## monoclinic Cu₃Ni₂VO₆ (C2/m)
DFT-r2SCAN results
B_0: 158 GPa

## rhombohedral ZnInPS (R3m), temperature: 300, mass of: S, mass: 16.0
Boltzmann equation in r²SCAN+rVV10, with S's mass set to 16 results
relative coherence contribution to the lattice thermal conductivity at 300 K (BTE, r2SCAN, one element's mass changed): 0.45 %
Γ_4ph/Γ_total of heat-carrying phonons at 300 K (r2SCAN, BTE, mass of one element changed): 16.3 %
mean free path above which phonons carry half of the heat at 300 K (Boltzmann transport equation, r²SCAN, altered mass for one element): 165.9 nm
lattice thermal conductivity along the a axis at 300 K from the Boltzmann transport equation in r2SCAN with the atomic mass of one element changed: 17.00 W/m·K
κ_L along b at 300 K (r2SCAN, phonon BTE, modified mass for one element): 17.00 W/m·K
lattice thermal conductivity along the c axis at 300 K (BTE, r2SCAN, one element's mass modified): 17.28 W/m·K

## tetragonal HgCdAs₂P₂ (P4₁)
DFT-r2SCAN results
enthalpy of formation: -0.06 eV atom⁻¹

## orthorhombic Pd₂CuZn₂Al (Pmc2₁)
DFT-r2SCAN results
hyperbolic bandwidth: 0.00 eV
chroma C*: 36
perceptual lightness L*: 89
a*: -1
b* (yellowness/blueness): 36
minimum principal-axis plasma energy ħω_p,min: 6.91 eV

## cubic TaIrSi (110) (F4̄3m)
r²SCAN+rVV10 results
WF: 4.48 eV

## NaBiS2 (R-3m)
DFT-r2SCAN results
volumetric mass density: 5.15 g/cm³
energy above the convex hull of competing phases: -95 meV per atom
E_coh: 3.20 eV atom⁻¹

## NaInSn3Ge2 (P21212)
HSEsol results
enthalpy of formation: -0.04 eV atom⁻¹

## tetragonal Cd₃Ga₂Si₂As₄S₄ (P4̄)
DFT-r2SCAN results
enthalpy of formation: -0.52 eV atom⁻¹